First-principles data

Q: What does r²SCAN+D3(BJ)-ATM give for tetragonal lithium gallium diselenide (LiGaSe₂) (I-42d, No. 122)?
A: The mh* (harmonic average over directions) is 0.485 m_e.

Q: What does r2SCAN give for trigonal K₃Ta₂BiO₉ (P-3m1, No. 164)?
A: The average volume per atom is 13.2 Å^3/atom.

Q: What does r2SCAN give for hexagonal CuZnAs (P6₃mc, No. 186) (under biaxial strain of +2.4% in the (11-20) plane, other dimensions fixed) (remark: without LO-TO splitting)?
A: The highest phonon wavenumber at q = 0 (without LO–TO splitting) is 216 1/cm.

Task: estimate the rVV10 result for orthorhombic GaAlSe₃ (Cmc2₁, No. 36).
Answer: formation energy -0.67 eV/atom

Task: estimate the PBEsol result for rhombohedral InAl₃P₂Sb₂ (R3m, No. 160) (+1% (0001) biaxial strain) (remark: without LO-TO splitting).
Answer: highest phonon wavenumber at q = 0 (without LO–TO splitting) 421 1/cm

Q: What does LDA give for tetragonal Ir₅InAl₄ (P4/mmm, No. 123) (remark: doubtful: it includes the strain energy of another functional's geometry)?
A: The formation energy is -0.78 eV/atom.

Task: estimate the r2SCAN result for Tl2Au2Se3S (Amm2) (+1.2% uniaxial strain along [010]).
Answer: longest center-to-vertex distance in the S coordination polyhedron 2.393 Å and average lateral strain -0.308 %

Q: What does HSE06 give for rhombohedral dimolybdenum nitride (Mo₂N) (R-3m, No. 166) (under 8 GPa) (remark: without LO-TO splitting)?
A: The highest phonon wavenumber at q = 0 (without LO–TO splitting) is 689 1/cm.

Q: What does HSEsol give for tetragonal Y₂Ru₂GeSi (P4mm, No. 99) (under 4 GPa)?
A: The average volume per atom is 18.4 Å^3/atom.

Task: estimate the HSE06 result for tetragonal CaRhSiN (P4/nmm, No. 129).
Answer: average volume per atom 15.6 Å^3/atom

Task: estimate the HSE06 result for monoclinic LaIn₂BiTe₄ (P2/m, No. 10) (under biaxial strain of +3.6% in the (001) plane, other dimensions fixed) (remark: doubtful: the gap is so narrow that the bands may be crossed or inverted).
Answer: computed bandgap 0.07 eV

Q: What does HSE06 give for orthorhombic Cu₂IrAg (Pmmm, No. 47) (keeping the Ru₂IrAg lattice)?
A: The DOS near EF (about ±0.2 eV) is 0.541 states/eV per atom and the ⟨vF⟩ is 5.349 10⁵ m/s.

Task: estimate the HSE06 result for trigonal Y₂ErAuZn₂ (P-3m1, No. 164).
Answer: net magnetization 0.53 Bohr magnetons per atom

Task: estimate the PBEsol result for AlIn2As3 (P6322).
Answer: average volume per atom 21.4 Å^3/atom

Task: estimate the PBEsol result for rhombohedral CuAlSn₂O₆ (R3, No. 146) (under 8 GPa) (remark: without LO-TO splitting).
Answer: highest phonon wavenumber at q = 0 (without LO–TO splitting) 685 1/cm

Q: What does WC give for Cu2Sb-type MnGeAl (P4/nmm, No. 129) (remark: doubtful: it includes the strain energy of another functional's geometry)?
A: The formation energy is -0.06 eV/atom.

Q: What does r2SCAN give for orthorhombic NaKAuP (Ama2, No. 40)?
A: The wavenumber of the lowest-lying optical phonon at the Brillouin zone centre (negative if imaginary) is 46.57 1/cm.

Q: What does PBEsol give for trigonal Ga₆N₅P (P31m, No. 157)?
A: The S-wave velocity of the polycrystalline material is 3.998 km s⁻¹ and the Debye temperature (elastic) is 569.0 K.

Task: estimate the SevenNet-l3i5 (machine-learned potential) result for rhombohedral Mg₂Zn₂S₃Te (R3m, No. 160) (+1.5% (0001) biaxial strain).
Answer: average volume per atom 24.4 Å^3/atom

Task: estimate the r2SCAN result for trigonal SrMn₂Bi₂ (P-3m1, No. 164) (remark: not the ground state).
Answer: wavenumber of the lowest-lying optical phonon at the Brillouin zone centre (negative if imaginary) 46.43 1/cm

Q: What does rVV10 give for monoclinic indium(II) selenide (InSe) (C2/m, No. 12) (-4.5% strain along [001], no Poisson relaxation) (remark: doubtful: it relaxed to a cell whose proportions differ from the given one's by over 8%)?
A: The strain energy per atom is 5.506 meV atom⁻¹ and the uniaxial stress (+ tensile, − compressive) is -1.474 GPa.

Task: estimate the r2SCAN result for Mg4GaNbO8 (F-43m).
Answer: crystal density 4.326 g/cm3, average nearest-neighbour interatomic distance 1.918 Å, cell length a 8.413 Å and average distance from the Ga site to its 4 nearest neighbors 1.875 Å

Q: What does LDA give for trigonal KHf₂N₃ (P-3m1, No. 164) (remark: doubtful: it includes the strain energy of another functional's geometry)?
A: The formation energy is -1.99 eV/atom.

Q: What does PET-OMAD-S (machine-learned potential) give for trigonal barium silicide (P-3m1, No. 164) (under 1 GPa)?
A: The isotropic shear modulus μ (Hill approximation) is 35.11 GPa, the aggregate Young's modulus Y (VRH) is 87.19 GPa, the c11 is 112.1 GPa, the c12 is 38.48 GPa, the c13 is 37.47 GPa and the c33 is 68.95 GPa.